DFT-r2SCAN gives CdHg3O4 (space group Pm) (+1% biaxial strain in the (010) plane) a computed direct gap Eg,dir of 1.275 eV. DFT-HSE06 gives Mg3N4SnSr (space group Cm) (+2.25% biaxial strain in the (001) plane) a computed direct gap Eg,dir of 2.122 eV, a strain energy of 6.573 meV atom⁻¹ and a half-trace of the in-plane stress tensor (compression negative) of 3.148 GPa. GW (G0W0 from HSE06) predicts that CsRbAgSb (space group Ama2) (-1.5% biaxial strain in the (001) plane) has a computed direct gap Eg,dir of 2.248 eV. DFT-r2SCAN predicts that calcium selenate (space group I-4) has a computed direct gap Eg,dir of 5.011 eV. DFT-HSE06 gives HfNiS4Zr (space group Cm) (-1% biaxial strain in the (001) plane) a computed direct gap Eg,dir of 0.819 eV, a strain energy of 2.109 meV atom⁻¹ and a half-trace of the in-plane stress tensor (compression negative) of -1.763 GPa. GW (G0W0 from LDA) gives HfO2 (space group Pmn21) (+2.25% shear strain between [100] and [010]) a computed direct gap Eg,dir of 5.929 eV. In experiments on unstrained HfO2 (phase not stated), the smallest direct gap is 5.9 eV. DFT-HSE06 predicts that potassium aluminate (space group P-3m1) has a computed direct gap Eg,dir of 6.322 eV. TASK gives tetragonal barium peroxide a computed direct gap Eg,dir of 3.816 eV. DFT-HSE06 gives CsRbAuBi (space group Ama2) a computed direct gap Eg,dir of 1.336 eV. GAM predicts that B2CdO6Pb (space group R-3) (+2.4% biaxial strain in the (10-10) plane) has a computed direct gap Eg,dir of 1.857 eV. DFT-r2SCAN predicts that AuBaCaP (space group F-43m) has a computed direct gap Eg,dir of 1.146 eV. M06-SX gives silver aluminum selenide (space group P-4m2) (+1.2% biaxial strain in the (001) plane) a computed direct gap Eg,dir of 1.966 eV. In experiments on unstrained AgAlSe2 (chalcopyrite, I-42d), the band gap is 2.55 eV. DFT-HSE06 predicts that B2O6SiZn (space group R-3) has a computed direct gap Eg,dir of 7.292 eV. AK13 gives ordered ZnS0.4Se0.2Te0.4 (space group R3m) (+0.5% uniaxial strain along [1-100]) a computed direct gap Eg,dir of 1.580 eV. TPSSh gives Cd2Mg4Se5Te (space group P1) (-2% uniaxial strain along [001]) a computed direct gap Eg,dir of 2.556 eV. vdW-DF-cx gives HfLaNaO4 (space group P4/nmm) a computed direct gap Eg,dir of 3.421 eV.